| formula | space group | method | volume [Å³ per atom] |
|---|---|---|---|
| SrNiSi3 | I4mm | DFT-PBE | 17.3 |